We ran r²SCAN+rVV10//rev-vdW-DF2 on the reaction C2H2* → CHC* + H* on Rh(111) precovered with 4.0 CH3C per nm² (1.01 nm² cell) (remark: the same calculation in rev-vdW-DF2 missed its lab check on clean surfaces' barriers; any barrier to entering the layer is left out; the slab's lower magnetic state isn't used) and found that its apparent activation barrier, referenced to the gas-phase reactant is -2.03 eV.
When the gas-phase reaction AsH2(NCO) → AsH + HNCO is calculated with ωB97M(2)//PBE0-D3(BJ) (remark: not checked against measurements), the ΔH_rxn at 298 K is 142.1 kJ/mol.
We ran r2SCAN meta-GGA on F on O's site next to interstitial F in monoclinic ZrO2 (space group P21/c) (charge 0, on the O site with 3 Zr at 2.05 to 2.16 Å) (remark: such values missed their lab check) and found that its initial-state ΔBE(O 1s) vs. defect-free crystal (single atom at r = 2.5 Å from defect center) is 0.19 eV, its initial-state O 1s core-level binding energy shift relative to pristine bulk for an atom 2.8 Å from the defect center (3rd highest value among 3 inequivalent site types at that distance) is -0.15 eV, its initial-state O 1s core-level shift (ΔBE) from pristine bulk for one atom in the shell 2.8 Å from the defect center, ranked 2nd of the shell's 3 site classes by decreasing value is 0.01 eV, its initial-state ΔE_B(O 1s), defective minus perfect crystal, for a single atom 2.8 Å from the defect centre (highest signed value of 3 site types there) is 0.18 eV, its initial-state ΔBE(O 1s) vs. defect-free crystal (single atom at r = 2.9 Å from defect center) is -0.05 eV and its initial-state ΔBE(O 1s) vs. defect-free crystal (single atom at r = 3.1 Å from defect center) is -0.11 eV.
When the etch step (*Si)2(*SiF)Si• + ClF3(g) → (*Si)2(*SiF)SiF + ClF2(g) (the dangling bond taking F from ClF3) on Si(100)-(2×1) surface with every surface dimer terminated by one F per atom (1.18 nm² cell) is calculated with r²SCAN+rVV10 (remark: not checked against measurements; a structure isn't fully relaxed; other bonds change too), the reaction energy ΔE = E(separated products) − E(separated reactants) is -3.61 eV and the energy change on desorption of the gaseous product is 2.15 eV.
When MoOBr2 adsorbed on Mo(110) is calculated with rev-vdW-DF2 (remark: this method missed its lab check on binding energies; some starts fell apart, so it may be short-lived), the free energy of adsorption with harmonic vibrational contributions at 200 °C and 10 Pa is -3.80 eV, the free energy of adsorption with harmonic vibrational contributions at 300 °C and 10 Pa is -3.51 eV and the free energy of adsorption with harmonic vibrational contributions at 400 °C and 10 Pa is -3.22 eV.
When Rh substituting for Al (Rh_Al) in scandium trialuminide (space group Pm-3m) is calculated with RPBE (remark: not checked against measurements), the formation energy above that of the most favorable Rh site, at the Al-rich extreme where the formation energy of a native defect falls to zero is 0.25 eV, the formation energy above that of the most favorable Rh site, at the Sc-rich extreme where the formation energy of a native defect falls to zero is 0.00 eV and the defect formation energy relative to the lowest-energy Rh site, with chemical potentials halfway between their extremes is 0.00 eV.
When S on As's site at the Ga core of the perfect 60° dislocation in gallium arsenide (space group F-43m) (Burgers vector 1/2⟨110⟩, line along ⟨110⟩, glide plane (111), core structure: glide set, with a 5/7 ring and a single period, one defect per 16.0 Å of line) is calculated with r2SCAN meta-GGA (remark: not checked against measurements; includes the potential of a charged line, which depends on the cell), the (+1/-1) transition level above the bulk valence band maximum for the defect at the dislocation core is 0.55 eV.
We ran r2SCAN meta-GGA on an O vacancy close to the o-Hf₀.₅Zr₀.₅O₂(100)/a-SiO₂ heterointerface (1.8 Å into the amorphous SiO2 from interface 1, total charge 0, reaction: Si-Si + H2 → Si-H + H-Si) (remark: one path at one site in one model; not checked against measurements) and found that its forward activation energy is 2.34 eV.
We ran DFT (PBEsol) on an ordered alloy with As substituting for 1 of 8 N atoms in aluminum nitride (space group P6₃mc) (wurtzite structure, neutral Al8N7As cell of symmetry P3m1, in tension along [0001], other stresses relaxed) and found that its σ_true (tension, ε = 1%) is 2.81 GPa, its σ_true (tension, ε = 2.5%) is 7.02 GPa, its σ_true (tension, ε = 5%) is 13.9 GPa, its σ_true (tension, ε = 7.5%) is 20.1 GPa, its σ_true (tension, ε = 8.8%) is 22.8 GPa and its σ_true (tension, ε = 10%) is 25.3 GPa.
When O-vacancy defect near the interface of an amorphous Al₂O₃ film on amorphous InGa₃Zn₂O₈ (0.7 Å into the amorphous Al2O3 from interface 1, total charge 0, reaction: the O vacancy + H2 → 2 H on its cations) is calculated with HISS (remark: one path at one site in one model; the reactants have a lower arrangement; not checked against measurements), the forward activation energy is 0.37 eV and the reaction energy (negative = exothermic) is -2.00 eV.
When a surface Zn atom (bonded to 4 O; 1.7 Å below the adsorbate-free surface's top heavy atom) beside reacted ZnMe2 (split into CH3Zn (on O) and CH3 (on In)) on pristine surface of amorphous InGaZnO₄ (coverage 0.86 per nm²) is calculated with r²SCAN on r²SCAN+rVV10 geometries (remark: one small patch, and a learned potential made the glass; other products may be lower), the atoms-in-molecules (AIM) charge on Zn in the ground state is 1.29 e and the Zn Bader charge (core-hole state, incl. hole charge) is 1.87 e.
We ran rev-vdW-DF2//r²SCAN+rVV10 on the reaction Al(CH3)* + 2 F* → Al vacancy + AlF2(CH3)(g) at a top Al atom (originally bonded to 2 O and 2 F) on am-Al₂O₃ with 7.2 F per nm² of surface (1.11 nm² cell) (remark: not checked against measurements; one patch of a glass that a learned potential made; the surface is metastable, as it has a lower form) and found that its E_des(etch product) is 2.64 eV.
When the reaction of adsorbed NH₂ with adsorbed O to give adsorbed NH and OH on silicon-terminated IrSi(011) (lattice constants b < a < c) is calculated with optB88-vdW//rev-vdW-DF2 (remark: the same calculation in rev-vdW-DF2 missed its lab check; a lower minimum lies just before the saddle), the E_TS − E_IS, with the reactants adsorbed separately as the initial state is 0.12 eV.
When the gas-phase reaction NH2Cl → NH2 + Cl is calculated with r²SCAN-D4//PBE0-D3(BJ) (remark: not checked against measurements), the bond-breaking enthalpy at 298 K is 243.4 kJ/mol.
We ran r²SCAN with HSE06 band edges + a polaron self-interaction correction on Y substituting for Hf (Y_Hf) in HZO (space group P2₁) (an ordered alloy) (remark: a charge may not be stable; such peaks were too low in GaN; this method missed its lab check on levels) and found that its peak photon energy emitted if electron capture by the 0 charge state is radiative is 3.76 eV.
We ran PBEsol ΔSCF on HSE06 geometries on a Si atom (bonded to 1 H at 1.48 Å and 3 Si at 2.31 to 2.34 Å; bonded to the added H; 5.4 Å into the Si from the interface) at a Si vacancy with added 2 H (charge -1; spin moment 1 μB; 4.3 Å into the Si from the interface) in a stack of Si₃N₄ on (001)-oriented Si (remark: atoms' shifts narrowly missed their lab check; one small model of the interface; the frozen core made Si's shifts 12% too large in test molecules) and found that its Si 2p core-level shift in the initial-state approximation, relative to the average for atoms inside the silicon in the absence of the defect is -0.59 eV and its final-state shift ΔE_FS(Si 2p) from the mean line inside defect-free Si is 0.16 eV.
When the reaction SiF2CH3* → SiFCH3* + F* on Si-terminated MnP-type RhSi(011) (axes b < a < c) is calculated with harmonic transition-state theory on r²SCAN+rVV10//rev-vdW-DF2 (remark: the same calculation in rev-vdW-DF2 missed its lab check on barriers; the saddle has no imaginary mode on a rigid slab), the log10 of the forward rate constant in s⁻¹ at 200 °C is 11.6, the log10 of the forward rate constant in s⁻¹ at 300 °C is 11.7, the log10 of the forward rate constant in s⁻¹ at 400 °C is 11.7 and the log10 k_b (s⁻¹ per site, unit coverages) at 300 °C is 7.8.
When TiO₂:Mg (rutile, 1 Mg_Ti + 1 V_O in 12 f.u.) (lowest arrangement found, stress-free, space group Pm, the ideal rutile cell's axes a ≤ b) is calculated with DFT-LDA (remark: not checked against measurements), the cell length a is 4.560 Å, the unit cell parameter b is 4.560 Å, the unit-cell dimension c is 2.937 Å, the V/Z is 30.53 Å^3 and the largest departure of a unit-cell angle from 90° is 1.0 °.
We ran transition-state theory on r²SCAN+rVV10 on the reaction [C5H14NSi]* + Si2Cl6 → Cl* + [C5H14NSi]Si(SiCl3)Cl2* at a full inhibitor layer of (dimethylamino)trimethylsilane (bound by SiMe3(NMe2) → SiC5H14N* + ½ H2; 2.0 per nm²) on bare (110) face of tungsten (1.48 nm² cell, gas at 10 Pa) (remark: not checked against measurements; an unconfirmed saddle; with estimated vibrations) and found that its log10(A / s⁻¹) for the reaction from the adsorbed state at 400 °C is 11.8 and its log10 of the rate constant from the adsorbed state in s⁻¹ at 400 °C is 3.9.
We ran LAK on r²SCAN geometries on an O atom (neighbours Ga at 1.84 Å (which has 3 O), Zn at 1.93 Å (4 O), In at 2.15 Å (5 O); 3.18 Å from the defect) at an O vacancy (charge +1; the missing O was bonded to 2 In, 1 Ga and 1 Zn; nearest metals Ga at 2.0 Å, Zn at 2.5 Å, In at 2.7 Å, In at 3.1 Å and In at 3.6 Å) in amorphous In-Ga-Zn oxide (In:Ga:Zn = 3:2:1) (remark: not checked against measurements; a learned potential made the glass; it may ionize in a larger cell; this form is never the stable one in HSE06) and found that its A_iso(¹⁷O) is -72.7 MHz, its smallest-magnitude principal value of the ¹⁷O hyperfine tensor is -63.9 MHz, its intermediate-magnitude principal value of the ¹⁷O hyperfine tensor is -64.3 MHz and its principal ¹⁷O HFCC (largest in magnitude) is -89.7 MHz.
We ran r2SCAN meta-GGA on aluminum- and titanium-doped Pca2_1 HfO₂ with the two dopants on 12.5% and 6.25% of the cation sites respectively and 3.12% of the O sites vacant for charge compensation (stress-free, one quasi-random Hf26Al4Ti2O62 cell) (remark: the polar phase is strongly distorted) and found that its direction-averaged clamped-strain static permittivity is 28.4, its static k value along the long a-axis at fixed strain is 19.8, its static dielectric constant along b at fixed strain is 27.8 and its static dielectric constant parallel to the polarization axis c at constant strain is 37.5.
When the reaction Ge-H* + Ge2H6 → Ge-GeH2(GeH3)* + H2 on Ge(100)-(2×1), with one H on each dimer atom (1.28 nm² cell, gas at 10 Pa) is calculated with transition-state theory on optB88-vdW//r²SCAN+rVV10 (remark: r2SCAN+rVV10 missed its lab check on sticking probabilities; a lower path may exist), the log10(net TOF / s⁻¹) at 150 °C, without competing reactions is -12.1, the log10(net TOF / s⁻¹) at 250 °C, without competing reactions is -9.7, the log10(net TOF / s⁻¹) at 350 °C, without competing reactions is -8.1 and the log10(net TOF / s⁻¹) at 450 °C, without competing reactions is -6.8.
We ran ωB97X-D3(BJ) on the Zn(CH₃)₂ + N₂H₄ → Zn(NH₂NH)(CH₃) + CH₄ TS (protolysis, gas phase) (singlet path) and found that its incipient H–C bond distance is 1.43 Å and its H–C Mayer bond order (forming bond) is 0.51.
We ran scalar-relativistic LDA on an isolated pair of neutral Zr and Sn atoms (lowest electronic state found, head-on collision, by centre-of-mass energy) (remark: not checked against measurements) and found that its classical turning point at 1000 eV is 0.697 Å and its classical turning point at 3000 eV is 0.4929 Å.